Computed values

## CsK2CdH5 (I4/mcm)
r²SCAN results
energy offset between the first and second valence bands: 0.73 eV

## RaPbSe2 (Pmm2)
r2SCAN+rVV10 results
energy offset between the first and second valence bands: 0.24 eV

## C12H18O5 (P-1)
r2SCAN+rVV10 results
energy offset between the first and second valence bands: 0.01 eV

## orthorhombic AgInS2
r²SCAN results
energy offset between the first and second valence bands: 0.00 eV

## C20H15Br2NO (P-1)
r2SCAN+rVV10 results
energy offset between the first and second valence bands: 0.02 eV

## Al(SeO4)F (C2/c)
r²SCAN results
energy offset between the first and second valence bands: 0.18 eV

## ZnGa2S4 (P-42m)
r²SCAN results
energy offset between the first and second valence bands: 0.00 eV

## PbAuO2 (P-1)
r²SCAN results
energy offset between the first and second valence bands: 0.78 eV

## AgCuZnSiTe4 (I-4)
r2SCAN+rVV10 results
energy offset between the first and second valence bands: 0.00 eV

## Ba(NO2)2·H2O (P6_5)
r²SCAN results
energy offset between the first and second valence bands: 0.00 eV

## LiAuCl4 (C2/c)
r²SCAN results
energy offset between the first and second valence bands: 0.01 eV

## RbLiSi2O5 (P2_1)
r²SCAN results
energy offset between the first and second valence bands: 0.00 eV

## Rb3TmY2Se6 (C2/m)
r2SCAN+rVV10 results
energy offset between the first and second valence bands: 0.00 eV

## K4Sm3TbTe8 (R-3m)
r2SCAN+rVV10 results
energy offset between the first and second valence bands: 0.00 eV

## Cd4Al6O12Se (I-43m)
r²SCAN results
energy offset between the first and second valence bands: 0.00 eV

## C8H16O5Sn (C2/c)
r2SCAN+rVV10 results
energy offset between the first and second valence bands: 0.00 eV

## MgCdTe2 (P3m1)
r2SCAN+rVV10 results
energy offset between the first and second valence bands: 0.00 eV

## Ba2AgSb (Fm-3m)
r2SCAN+rVV10 results
energy offset between the first and second valence bands: 1.33 eV

## Ca3TeSe2 (P-3m1)
r2SCAN+rVV10 results
energy offset between the first and second valence bands: 0.00 eV

## Bi25VO40 (C2)
r²SCAN results
energy offset between the first and second valence bands: 0.26 eV

## Rb2SrCl4 (Pbam)
r2SCAN+rVV10 results
energy offset between the first and second valence bands: 0.00 eV

## C17H9Cl2NO3Zn (P-1)
r2SCAN+rVV10 results
energy offset between the first and second valence bands: 0.07 eV

## KAcPo2 (R-3m)
r2SCAN+rVV10 results
energy offset between the first and second valence bands: 0.00 eV

## CdAlNpO6 (P-31c)
r²SCAN results
energy offset between the first and second valence bands: 0.10 eV